Simulation summary

wurtzite ZnO (P63mc), Re on Zn's site, charge +2, spin 3/2, about Cs symmetry, nucleus: Zn with 4 O at 1.96 to 2.07 Å, 3.47 Å from the atom with the most spin, mean of 2 alike | HSE06 (remark: the isotropic part lacks core polarization) | isotropic hyperfine coupling constant of ⁶⁷Zn 3.50 MHz | b(⁶⁷Zn) (hyperfine convention A∥ = a + 2b) 0.26 MHz
ZnGaInO$_4$ (P2/m, no. 10), Re replacing Ga, Ga and Zn ordered in rows, charge +2, spin 1, about Cs symmetry, nucleus: Zn with 4 O at 1.93 to 2.07 Å, 3.29 Å from the atom with the most spin, mean of 2 alike | PBEsol on HSE06 geometries (remark: the isotropic part lacks core polarization) | isotropic hyperfine coupling constant of ⁶⁷Zn 8.77 MHz | b(⁶⁷Zn) (hyperfine convention A∥ = a + 2b) 0.27 MHz
beta-Ga$_2$O$_3$, complex formed by Zn replacing Ga and H at an interstitial site, charge +1, spin 1/2, on the Ga site with 4 O at a mean 1.84 Å, about C1 symmetry, nucleus: Zn with 4 O at 1.84 to 2.04 Å, part of the defect, 2.01 Å from the atom with the most spin | r²SCAN on HSE06 geometries (remark: the isotropic part lacks core polarization) | isotropic hyperfine coupling constant of ⁶⁷Zn -13.6 MHz | b(⁶⁷Zn) (hyperfine convention A∥ = a + 2b) -2.16 MHz
rutile TiO$_2$, Zn replacing Ti, charge -1, spin 1/2, about Cs symmetry, nucleus: Zn with 6 O at 2.05 to 2.11 Å, part of the defect, 2.11 Å from the atom with the most spin | r²SCAN on HSE06 geometries (remark: this charge is never the stable one; the isotropic part lacks core polarization) | isotropic hyperfine coupling constant of ⁶⁷Zn -10.7 MHz | b(⁶⁷Zn) (hyperfine convention A∥ = a + 2b) -0.68 MHz
diamond cubic Si (Fd$\bar{3}$m, no. 227), complex formed by Zn at a substitutional site and Ni at an interstitial site, charge -1, spin 1/2, about Cs symmetry, nucleus: Zn with 4 Si at 2.31 to 2.52 Å and 1 Ni at 2.38 Å, part of the defect, 2.38 Å from the atom with the most spin | DD-PBE0 on HSE06 geometries (remark: the isotropic part lacks core polarization) | isotropic hyperfine coupling constant of ⁶⁷Zn -3.96 MHz | b(⁶⁷Zn) (hyperfine convention A∥ = a + 2b) 6.85 MHz
wurtzite AlN (P63mc), Ca on Al's site next to Zn on Al's site, charge -1, spin 1/2, about Cs symmetry, nucleus: Zn with 4 N at 1.99 to 2.03 Å, part of the defect, 2.03 Å from the atom with the most spin | r²SCAN on HSE06 geometries (remark: the isotropic part lacks core polarization) | isotropic hyperfine coupling constant of ⁶⁷Zn -22.9 MHz | b(⁶⁷Zn) (hyperfine convention A∥ = a + 2b) 3.45 MHz